First-principles data

1. TaNbCN (Pmm2, #25): SevenNet-0 (machine-learned potential) formation energy -0.59 eV atom⁻¹